Calculated properties

hexagonal SiC (4H, P6₃mc) with 3.0×10²¹ Sb atoms/cm³ occupying 6.25% of the Si positions, periodic array of neutral dopants, site beside 4 C (quasi-cubic), at the undoped r2SCAN lattice, site symmetry 3m, no spin-orbit coupling | r²SCAN (remark: not checked against measurements; another form is close in energy, and other methods may prefer it) | E_F − E_C (rigid-band approximation, undoped host at the same electron concentration): 0.545 eV | DOS at the Fermi level in the rigid-band approximation (undoped host, same electron density): 1.1e+22 per eV per cm³
F-43m InP host with selenium incorporated at 3.7% of the phosphorus lattice positions (7.3×10²⁰ cm⁻³), periodic array of neutral dopants, at the undoped r2SCAN+rVV10 lattice, no spin-orbit coupling | TASK on r²SCAN geometries (remark: not checked against measurements; the sampled k-points may miss some valleys) | Fermi level referenced to the CBM in the charged, jellium-compensated undoped cell with as many conduction electrons: 0.760 eV